Computed values

[LAK on r2SCAN geometries] amorphous In-Zn mixed oxide with a molar In-to-Zn ratio of 2:1, O atom (bonded to 4 In; 3.35 Å from the defect) at interstitial H (charge -1; as H on metal; nearest metals In at 1.9 Å, In at 1.9 Å, In at 3.0 Å, In at 3.1 Å and In at 3.4 Å) (remark: such values missed their lab check; a learned potential made the glass; the structure isn't a minimum in HSE06; usually not the lowest form at this charge): quadrupole coupling C_Q of ¹⁷O = -1.50 MHz
[r2SCAN] amorphous In-Ga-Zn oxide (In:Ga:Zn = 10:1:1), O atom (bonded to 2 In and 1 Ga; 3.10 Å from the defect) at an O vacancy holding one H (charge +1; as H on metal; the missing O was bonded to 3 In; nearest metals In at 1.8 Å, In at 2.2 Å, In at 2.3 Å, In at 3.2 Å and In at 3.6 Å) (remark: such values missed their lab check; a learned potential made the glass): quadrupole coupling C_Q of ¹⁷O = 4.59 MHz, field-gradient asymmetry η = 0.68
[HSE06 on r2SCAN geometries] amorphous oxide with a metal composition of In:Ga:Zn = 1:2:1, O atom (bonded to 1 In, 1 Ga and 1 Zn; 2.66 Å from the defect) at an O vacancy holding one H (charge +1; as H on metal; the missing O was bonded to 3 In and 1 Ga; nearest metals In at 1.9 Å, In at 2.5 Å, In at 2.6 Å, Ga at 2.7 Å and Zn at 3.0 Å) (remark: such values missed their lab check; a learned potential made the glass; includes a lasting rearrangement of the glass): quadrupole coupling C_Q of ¹⁷O = 5.84 MHz
[LAK on r2SCAN geometries] low-density amorphous InGaZnO₄ (4.75 g/cm³), O atom (neighbours Zn at 1.98 Å (which has 4 O), Zn at 1.98 Å (4 O), In at 2.05 Å (4 O); 2.66 Å from the defect) at interstitial H (charge -1; as H on metal; nearest metals Ga at 1.6 Å, In at 2.3 Å, Zn at 2.7 Å, Ga at 3.0 Å and Ga at 3.0 Å) (remark: such values missed their lab check; a learned potential made the glass; usually not the lowest form at this charge; includes a lasting rearrangement of the glass): quadrupole coupling C_Q of ¹⁷O = 3.83 MHz, field-gradient asymmetry η = 0.51